First-principles data

orthorhombic Ti3Nb in Amm2 / GGA-PBE / formation energy: 0.0 eV per atom
trigonal GaYN2 in P3m1 / PET-MAD-S 1.6+D3(BJ) (machine-learned potential) / formation energy: -1.1 eV per atom
monoclinic HfTa2NbN4 in P2/m / DFT-LDA (remark: doubtful: it includes the strain energy of another functional's geometry) / formation energy: -1.6 eV per atom
CuAu-ordered GaAlAs2 / GGA-PBE / formation energy: -0.4 eV per atom
hexagonal Li2AgF3 in P6_3/mcm / WC / formation energy: -2.3 eV per atom
trigonal ZrNbN2 in P3m1 / r2SCAN meta-GGA / formation energy: -1.6 eV per atom
Y3ErNi4Sb4 in P-43m / MACE-MPA-0 (machine-learned potential) / formation energy: -0.9 eV per atom
tetragonal Pb2HfTiO6 in P4/mmm / GGA-PBEsol (remark: doubtful: it includes the strain energy of another functional's geometry) / formation energy: -2.4 eV per atom